Computed values

Task: estimate the LDA result for the (100) surface of CdZnS2 (P-4m2) (17.7 Å film).
Answer: theoretical Eg 1.7 eV

Task: estimate the HSE03 result for a (0 1 0) slab of FeGeNb (Pnma) (7.6 Å film).
Answer: theoretical Eg 0.0 eV

Task: estimate the HSE06 result for a (111) slab of Br6Fr2W (about 12 Å thick (on the ordered crystal's own axes), with I for the outermost Br).
Answer: theoretical Eg 0.0 eV

Q: What does HSE06 give for a (1 1 0) slab of As5Sc4Ti (I4/m) (11.9 Å film)?
A: The theoretical Eg is 0.0 eV.

Q: What does HSE06 give for a (1 0 0) slab of CN5Nb4Ta2 (C2/m) (16.9 Å film)?
A: The theoretical Eg is 0.0 eV.

Q: What does r²SCAN give for a (110) film of Nb8Mo (about 14 Å thick, with Ta for the outermost Nb)?
A: The theoretical Eg is 0.0 eV.

Task: estimate the PBEsol+DMFT result for a (1 1 0) slab of Co4NiPt (Pmm2) (6.2 Å film).
Answer: theoretical Eg 0.0 eV

Q: What does HSE06 give for a (0 1 0) slab of HgS3Zn2 (Cmc2_1) (10.2 Å film)?
A: The theoretical Eg is 2.0 eV.

Q: What does PBEsol+DMFT give for a (0 1 0) slab of HfNb11 (Cmmm) (7.0 Å film)?
A: The theoretical Eg is 0.0 eV.

Task: estimate the evGW0@r2SCAN result for a (0001) slab of Li3As (lithium arsenide) (P6_3/mmc) (15.6 Å film).
Answer: theoretical Eg 2.1 eV

Q: What does LDA give for TaNb3N4O4 (Cm)?
A: The theoretical Eg is 1.7 eV.

Q: What does LDA give for a (110) slab of Cu4RuY5 (about 7 Å thick, with Ag for the outermost Cu)?
A: The theoretical Eg is 0.0 eV.

Q: What does HISS give for a (1 0 0) slab of BGaMn (Cmmm) (8.4 Å film)?
A: The theoretical Eg is 0.0 eV.

Q: What does r²SCAN give for a (10-11) film of La3Y2 (about 9 Å thick ({733} on the underlying cubic axes), with Lu for the outermost Y)?
A: The theoretical Eg is 0.0 eV.

Task: estimate the HISS result for the (010) surface of Y6Rh5Cu (Cmmm) (14.3 Å film).
Answer: theoretical Eg 0.0 eV

Task: estimate the r²SCAN result for a (1 1 0) slab of RuZn4 (I4/m) (13.2 Å film).
Answer: theoretical Eg 0.0 eV

Q: What does r2SCAN+D4 give for the (11-20) surface of LiBeAs (P63mc) (3.8 Å film)?
A: The theoretical Eg is 1.4 eV.

Q: What does PBEsol give for Ti2TaCo3 (P4/mmm)?
A: The theoretical Eg is 0.0 eV.

Task: estimate the r²SCAN result for a (001) slab of Se4Zr3 (about 12 Å thick, with S for the outermost Se).
Answer: theoretical Eg 0.0 eV

Q: What does HSEsol give for a (0 0 1) slab of Ge2Pd3Pt (C2/c) (7.6 Å film)?
A: The theoretical Eg is 0.0 eV.

Task: estimate the HSE06 result for Pt2Si4TiW (P2/m).
Answer: theoretical Eg 0.0 eV

Task: estimate the BEEF-vdW result for a (1 1 0) slab of Ca3CuN2O (P4/mmm) (7.4 Å film).
Answer: theoretical Eg 0.0 eV

Task: estimate the HSE06 result for a (1 0 0) slab of Bi3La (I4/mmm) (4.7 Å film).
Answer: theoretical Eg 0.0 eV

Task: estimate the HSE06 result for a (11-20) slab of CaGe2LaNi4 (P-6m2) (6.1 Å film).
Answer: theoretical Eg 0.0 eV